Ti3C2Si (space group P63/mmc) by PET-OMAD-S (machine-learned potential) → formation energy -0.9 eV per atom
CsLaHf2Se6 (space group P-6m2) by LAK (remark: doubtful: it includes the strain energy of another functional's geometry) → formation energy -1.4 eV per atom
orthorhombic TlNiVO$_4$ (space group Pnma, no. 62) by PBE+U → formation energy -1.5 eV per atom
Hf2Zr3N5 (space group C2/m) by DFT (PBE) (remark: doubtful: it includes the strain energy of another functional's geometry) → formation energy -1.9 eV per atom
Y3Si2I (space group P-3m1) by r2SCAN meta-GGA (remark: doubtful: it includes the strain energy of another functional's geometry) → formation energy -1.0 eV per atom
tetragonal lanthanum gallate (LaGaO$_3$) (space group I4/mcm, no. 140) by SevenNet-0 (machine-learned potential) → formation energy -2.7 eV per atom
ZrVSe4 (space group Pc) by MACE-MPA-0 (machine-learned potential) → formation energy -0.8 eV per atom
orthorhombic Hf$_3$ZrO$_8$ (space group Pmm2, no. 25) by DFT (PBE) (remark: doubtful: it includes the strain energy of another functional's geometry) → formation energy -3.5 eV per atom
CuPt-type Ga$_2$AsSb by DFT (PBE) → formation energy -0.2 eV per atom
monoclinic Ir$_2$Ni$_6$TiSi$_3$ (space group Pm, no. 6) by r2SCAN meta-GGA → formation energy -0.5 eV per atom
trigonal HfSiC$_2$ (space group P3m1, no. 156) by r2SCAN meta-GGA (remark: doubtful: it includes the strain energy of another functional's geometry) → formation energy -0.2 eV per atom
monoclinic K$_6$TaNbO$_{16}$ (space group C2, no. 5) by SevenNet-l3i5 (machine-learned potential) → formation energy -1.4 eV per atom